Computed values

Ca-Y-Mg compound Ca2YMg3 (P4/mmm)
functional: r²SCAN
remark: doubtful
Drude plasma energy (along c): 3.978 eV

SrCaSi4 (P-3m1)
functional: r²SCAN
remark: doubtful
Drude plasma energy (along c): 2.377 eV